Computed values

orthorhombic Cs2Te3 in Cmc2_1 by DFT (PBEsol) => net magnetization 0.00 μB per atom
cubic CaMg2 in Fd-3m by r2SCAN meta-GGA => 300 K resistivity of 8-nm-wide square nanowires calculated with the r²SCAN functional 27.6 μΩ cm, weight resistivity due to phonon scattering (T = 300 K) 16.5 μΩ cm g/cm³
tetragonal beryllium tetraboride in I4/m by r2SCAN meta-GGA => photon-energy span of the hyperbolic band 0.00 eV, C* (CIE L*C*h) 3, L* value 94, CIELAB a* 1, CIELAB b* 2, lowest plasma energy ħω_p over all polarisations 13.21 eV
hexagonal La2Mn3Cu9P7(12-31) surface in P-6 by r2SCAN meta-GGA => specific surface energy 1.02 J m⁻²
cubic HfCu3 in Fm-3m by r2SCAN meta-GGA => density 11.03 g/cc, signed distance to the hull of all other phases (positive above) 86 meV/atom, E_coh 4.60 eV atom⁻¹, DOS(E_F) 0.58 per eV per atom
1T-HfS2 in P-3m1 by vdW-DF-cx => density 6.18 g/cc, signed distance to the hull of all other phases (positive above) -61 meV/atom [lab value: density = 6.03 g/cm³]
monoclinic GdBiTi2O7 in P2_1 by r2SCAN+U => density 7.08 g/cc, signed distance to the hull of all other phases (positive above) 13 meV/atom
hexagonal TiTa4N6(11-21) surface in P6_322 by DFT (PBEsol) => specific surface energy 2.63 J m⁻²
trigonal Ca122(10-10) surface in P-3m1 by r2SCAN meta-GGA => specific surface energy 0.81 J m⁻²
monoclinic Zn2Sn3O8 in C2/m by Boltzmann equation in r2SCAN => wave-like tunneling fraction of the lattice thermal conductivity at 300 K from the Boltzmann transport equation with r2SCAN 1.33 %, highest-to-lowest directional ratio of lattice thermal conductivity κ_l at 300 K obtained by solving the BTE with r2SCAN force constants 2.34, smallest eigenvalue of the κ_L tensor at 300 K (r2SCAN-BTE) 10.28 W/m-K, average phonon broadening relative to mode frequency at 300 K from the BTE with the r2SCAN functional 1.22 %, average lattice thermal conductivity at 300 K from the Boltzmann transport equation with r2SCAN 18.62 W/m-K
monoclinic Ca3Lu2Ta2Mo3O20 in C2/c by HSE06 hybrid DFT => E_form -2.86 eV atom⁻¹
tetragonal MgGaAlO4 in P4_122 by HSE06 hybrid DFT => highest principal lattice thermal conductivity at 600 K from the Peierls–Boltzmann equation with the HSE06 hybrid functional 16.53 W/m-K
tetragonal Y5AsTe4 in I4/mmm by r2SCAN+rVV10 => unscreened plasma frequency along a 4.42 eV, ω_p,b 4.42 eV, Drude plasma frequency for E ∥ c 1.55 eV, plasma frequency maximized over polarization directions 4.42 eV
tetragonal Hf2SiAsTe2 in P-4m2 by r2SCAN meta-GGA => 300 K resistivity of 8-nm-wide square nanowires calculated with the r²SCAN functional 25.4 μΩ cm
orthorhombic CuHg2AlTe4 in Pmn2_1 by r2SCAN meta-GGA => E_form -0.30 eV atom⁻¹
YB2C2 in I4/mcm by r2SCAN meta-GGA => volume 10.2 A^3/atom
tetragonal Ra2ZrSi2O8 in P4bm, temperature: 300 by Boltzmann equation in r2SCAN => average lattice thermal conductivity at 300 K (r2SCAN) 1.02 W/m-K, smallest eigenvalue of the κ_L tensor at 300 K (r2SCAN-BTE) 0.57 W/m-K, highest-to-lowest directional ratio of lattice thermal conductivity κ_l at 300 K obtained by solving the BTE with r2SCAN force constants 2.15, average phonon broadening relative to mode frequency at 300 K from the BTE with the r2SCAN functional 7.54 %, wave-like tunneling fraction of the lattice thermal conductivity at 300 K from the Boltzmann transport equation with r2SCAN 48.63 %
calcite calcium carbonate by r2SCAN meta-GGA => net magnetization 0.00 μB per atom
tetragonal lithium thiogallate in I-42d, gap: HSE06, wavelength: 193, period: 100, width: 30, height: 150 by an index that was given by hand (remark: with an index that was given by hand) => polarization extinction ratio (PER) of the wire grid at 193 nm 59.5 dB, transmission of the wire grid at 193 nm 28 %, refractive index n of the film at 193 nm 2.21, film k at 193 nm 1.18
orthorhombic NdHf3S6(001) surface in Cmcm by r2SCAN+rVV10 => specific surface energy 0.71 J m⁻²
triclinic Ca3YCoHf5Ti5SnO28 in P1 by HSE06 hybrid DFT => calculated energy gap 4.07 eV
Cu2CdSiS4 in I-42m, temperature: 600, bands: hse06, carriers: holes, doping: 21 by phonons at Γ and the response to a field (r2SCAN) => static dielectric constant used in AMSET 9.5, effective phonon energy for polar optical scattering 29 meV
trigonal Tl2Mo4O13 in P31c by r2SCAN+U => E_form -1.79 eV atom⁻¹
hexagonal La5Ge3N(11-22) surface in P6_3/mcm by r2SCAN meta-GGA => specific surface energy 0.85 J m⁻²
VO2 in I4/m, temperature: 300 by Boltzmann equation in the hybrid HSE06 => mean relative phonon linewidth at 300 K (HSE06) 2.4 %, relative coherence contribution to the lattice thermal conductivity at 300 K (BTE, HSE06) 3.72 %
rhombohedral NiGe(BO3)2 in R-3 by r2SCAN+U (remark: the magnetic order is undecided) => net magnetization 0.20 μB per atom
tetragonal YOs2Ge2 in I4/mmm by r2SCAN, with independent particles => film k at 193 nm 1.97, refractive index n of the film at 193 nm 2.30, absorber thickness for OD = 3 at λ = 193 nm 53 nm
rhombohedral Mg2BeC in R3m, spin-orbit: if heavy by r2SCAN meta-GGA => minimum over directions of the phonon-limited resistivity ρ at 300 K (r2SCAN, with SOC correction if any) 21.39 μΩ cm, resistivity anisotropy ρ_max/ρ_min (r2SCAN, with any spin-orbit correction) 1.04, Ziman resistivity ρ_e-ph at T = 77 K (r²SCAN plus SOC correction, if any) 1.42 μΩ cm, d ln ρ_e-ph/dT at T = 300 K (r2SCAN, SOC-corrected where applicable) 0.477 % per K, τ_Drude (300 K, r2SCAN, SOC-corrected where applicable) 28.7 fs, plasma energy ħω_p calculated with r2SCAN, including any SOC shift 2.79 eV
cubic pyrochlore scandium pyrogermanate, carriers: holes by HSE06 hybrid DFT => HSE06 hole effective mass along the lightest direction 2.15 m_e, maximum effective mass of holes over all directions with the HSE06 hybrid functional 2.15 m_e, hole density-of-states effective mass (HSE06) 9.87 m_e, assured DOS mass m_d* for holes from HSE06 5.46 m_e, valence-band N_v*K* at the HSE06 level 9.8, assured valence-band Fermi surface complexity factor N_v*K* from HSE06 4.6
cubic Cs3BaBi4O12 in Im-3m by r2SCAN+rVV10, from the Fermi surface => ⟨ħω_p⟩ 2.74 eV
rhombohedral Bi3SbS6 in R-3m, temperature: 900, bands: hse06, carriers: holes, doping: 19 by phonons at Γ and the response to a field (r2SCAN+rVV10) => static dielectric constant used in AMSET 75.3, effective phonon energy for polar optical scattering 28 meV
tetragonal TiVO4 in I4_1md by r2SCAN+U (remark: without LO-TO splitting) => top zone-centre optical mode 819 1/cm